Calculated properties

α-BrHfN
functional: r2SCAN+D4
remark: or more
electron effective mass in the heaviest direction: 50 m_e
largest principal effective mass of holes: 50 m_e